With PET-OMat-S (machine-learned potential), we obtain for the (100) surface of RuNiGe2 (space group P21) (14.1 Å film) a surface energy of 1.3 J/m².